Computed values

At the optB86b-vdW on r²SCAN geometries level, indium diffusion by exchange with a vacancy in titanium nitride (TiN) [Fm3̄m] (at a N lattice site with a paired N vacancy, rich limits bounded by the pure elements or by spontaneously forming vacancies, no competing compounds included) (remark: the same calculation in r2SCAN missed its lab check; an upper bound; diffusion in real samples may be far faster) shows a Q with thermal equilibrium vacancies (Ti-rich limit) of 3.04 eV and a Q with thermal equilibrium vacancies (N-rich limit) of 5.55 eV.
According to r²SCAN+rVV10, the reaction AlCH3(g) → AlCH3* (adsorption of a growth species) on H-terminated InN(0001̄) (θ_H = 0.75 ML, cell area 1.30 nm²) (remark: not checked against measurements; a bond of the slab itself opens) has an adsorption energy E_ads (negative if bound) of -2.62 eV.
According to CCSD(T)//ωB97X-D3(BJ), gaseous Si(OH)2(OEt)2 (name: diethoxydihydroxysilane) (remark: not checked against measurements) has a vertical ionization energy of 10.61 eV and an IE_ad of 9.72 eV.
At the HSE06 level, O_i close to the Si(001)–HfSiO₄ boundary (7.8 Å into the Si from interface 2, the lower (001) face of Si against HfSiO4, bonded to 2 Si at charge 0) (remark: one site in one model; shallow levels aren't counted) shows a stable charge state throughout the Si band gap of 0.00 e.
According to RPBE//rev-vdW-DF2, the reaction SiH4* → SiH3* + H* on Si-terminated IrSi(011) (axes b < a < c) precovered with 4.4 PF3 per nm² (periodic surface cell of 1.57 square nanometres) (remark: not checked against measurements; an adsorbed state may be short-lived) has a reaction energy for separately adsorbed reactants and products of 0.04 eV.
According to LAK on r²SCAN geometries, InGaZnO4 (R3m) with B on 6.25% of the In sites (7.7×10²⁰ cm⁻³) (crystal with Ga and Zn in separate layers, periodic array of neutral dopants, at the undoped r2SCAN lattice, site symmetry 3m, no spin-orbit coupling) (remark: the same calculation in HSE06 missed its lab check; another form is close in energy, and other methods may prefer it) has a calculated E_g(doped) − E_g(undoped), taken between host-like band edges of -0.035 eV.
At the HISS level, an O vacancy with 2 N in place of 2 O beside it near the interface of amorphous SiO₂ on amorphous InGaZnO₄ (distance from interface 1 into the amorphous SiO₂: 0.3 Å) (remark: one site in one model; a metastable level in HSE06; involves a charge at which two N have bonded as N2 or its anion; the defect moves or rebonds away from this site; includes a wider rearrangement of the stack; an unsure charge correction; the same calculation in HSE06 missed its lab check) shows a defect level (+5/+4) above E_V of a-InGaZnO₄ of 1.13 eV, a defect level (+4/+3) above E_V of a-InGaZnO₄ of 2.84 eV and a defect level (+3/+2) above E_V of a-InGaZnO₄ of 3.31 eV.
According to LAK ΔSCF on r²SCAN geometries, an O atom (of a hydroxyl; neighbours Ga at 1.92 Å (which has 4 O), Zn at 2.05 Å (3 O), Zn at 2.28 Å (5 O); H at 1.008 Å; 1.01 Å from the defect) at interstitial H (charge -1; as a hydroxyl; nearest metals Ga at 2.3 Å, Zn at 2.4 Å, Ga at 2.5 Å, Ga at 2.5 Å and Zn at 2.7 Å) in amorphous ternary oxide containing gallium and zinc in a mole ratio of 2 to 1 (remark: a learned potential made the glass; metals trap two of the electrons; includes a lasting rearrangement of the glass; without the cell's charged background, about 0.2 eV higher per unit of positive charge) has a ΔE_B(O 1s) with respect to the pristine-film O average of 0.94 eV.
According to r²SCAN on r²SCAN+rVV10 geometries, a surface Ru atom (bonded to 9 Ru, and to O of the adsorbate; 1.1 Å below the adsorbate-free surface's top heavy atom) beside intact adsorbed WOCl4 on Ru(0001), with a quarter layer of O in hcp hollows (2×2) (coverage 0.99 per nm²) (remark: at best metastable, as a reacted form is lower) has a ground-state partial charge on Ru from Bader analysis of 0.17 e and an atoms-in-molecules (AIM) charge on Ru with the core vacancy present and its charge counted of -0.12 e.
According to PBEsol, Al substituting for Ni at the Σ3 (111)[1-10] symmetric tilt grain boundary in fluorite NiSi2 (one solute atom per 0.88 nm²) (remark: not checked against measurements; the solute relaxes over 1 Å off that site) has an impurity segregation energy at the most favourable site with respect to a substitutional lattice site in bulk NiSi₂ (negative = exothermic) of -1.60 eV.
At the r²SCAN+rVV10 level, an unsupported w-AlN(0001) film (P6_3mc, 6 cation layers) (2×2 cell, adsorbates: NH₂⁻ (positive face) and H⁺ (negative face), coverage 1 per 33 Å² on each face) (remark: not checked against measurements; without spin, though a triplet is lower in r2SCAN+rVV10; it may have no barrier to the lower form; only metastable) shows a mean d(M–N_3c) at the P⁻ surface of 1.81 Å, a mean QTAIM charge of N coordinated by 3 cations at the negative-polarization surface of -2.16 e, a mean metal–NH distance for NH bonded to 3 metal atoms at the negative polar face of 1.89 Å and an average QTAIM charge of NH with 3 cation neighbors at the surface with negative polarization charge of -1.63 e.
At the transition-state theory on ωB97M-V//r²SCAN+rVV10 level, the reaction AsH3(g) + CH3* → AsH2* + CH4(g) (exchange with a surface group; the molecule's H atom bonds to the surface group's C atom, and the rest of the molecule stays on the surface) at a surface Al atom on otherwise adsorbate-free AlAs(110) surface (H on an adjacent As, 1.36 nm² surface cell) (remark: not checked against measurements) shows a lg(r/s⁻¹) per free surface site, gas → TS, 1 Torr, 400 °C of -0.5, a lg(r/s⁻¹) per free surface site, gas → TS, 1 Torr, 550 °C of -0.1, a lg(r/s⁻¹) per free surface site, gas → TS, 1 Torr, 700 °C of 0.2, a log10 of the rate constant in s⁻¹ from the adsorbed state at 400 °C of 3.4, a log10 of the rate constant in s⁻¹ from the adsorbed state at 550 °C of 4.9 and a log10 of the rate constant in s⁻¹ from the adsorbed state at 700 °C of 5.9.